Sn$_6$STe$_5$ in P$\bar{3}$m1, no. 164 (biaxially strained by -3% in the (10$\bar{1}$0) plane) was studied in r2SCAN, where its volume equals 30.0 Å³/atom. Within PBEsol, VNb3C2N2 in P3m1 is found to have a density of states within about 0.2 eV of the Fermi level of 0.583 states/eV per atom, a shear modulus (Hill average) of 170.8 GPa, a Young's modulus (Hill average) of 432.4 GPa, an elastic constant C11 of 537.9 GPa, an elastic constant C12 of 200.1 GPa and an elastic constant C13 of 130.5 GPa. Within r2SCAN, ordered In$_{0.2}$Al$_{0.8}$P in I$\bar{4}$m2, no. 119 is found to have a theoretical smallest direct gap of 1.885 eV. SrSbNO$_2$ in Ima2, no. 46 was studied in r2SCAN, where its hole mass (harmonic mean over directions) equals 1.262 m_e. Within r2SCAN+D3(BJ), InSbSeTe2 in C2/m (on the lattice of BiSbSeTe2) is found to have a theoretical band gap of 0.20 eV. Sc$_2$Co$_5$IrB$_4$ in Cmmm, no. 65 was studied in LAK, where its density of states within about 0.4 eV of the Fermi level equals 0.473 states/eV per atom. Within PET-OMAD-S+D3(BJ) (machine-learned potential), tetragonal CHN in I4mm, no. 107 is found to have a lowest optical phonon at the zone centre (negative if imaginary) of 219.9 cm⁻¹. Within SevenNet-l3i5 (machine-learned potential), SrSi2-type BaSi$_2$ (under uniaxial strain of +1.5% in the [001] direction, other dimensions fixed) is found to have a lowest optical phonon at the zone centre (negative if imaginary) of 49.79 cm⁻¹. BaCaAg2Sn2 in Imm2 (-0.75% biaxial strain in the (100) plane) was studied in MACE-MPA-0 (machine-learned potential), where its energy relative to the unstrained cell equals 0.557 meV/atom and its mean in-plane stress, positive in tension equals -0.419 GPa. AlB$_3$P$_2$As$_2$ in Cmm2, no. 35 was studied in HSE06, where its bulk modulus equals 129 GPa. SrO$_2$ in Cmcm, no. 63 (-2% uniaxial deformation along [100]) was studied in r2SCAN+D4, where its theoretical smallest direct gap equals 3.367 eV. TiNbZn in Imm2 was studied in PBEsol, where its bulk modulus equals 143 GPa. MgCd3SeTe3 in R3m (+1.2% shear strain between [11-20] and [0001]) was studied in HSE06, where its theoretical band gap equals 1.64 eV. NbO$_2$F in Imma, no. 74 was studied in PBEsol (remark: without LO-TO splitting), where its highest zone-center phonon equals 993 cm-1. Ba$_2$MgH$_6$ in Fm$\bar{3}$m, no. 225 was studied in PET-OMAD-S+D3(BJ) (machine-learned potential), where its volume equals 13.5 Å³/atom. Zn3Cd2S2Te3 in Cm was studied in HSE06, where its theoretical band gap equals 1.46 eV.